Calculated properties

Calculations on LaAg2Ga2 in I4/mmm with DFT (PBEsol) yield an atomic volume of 20.4 Å³ per atom.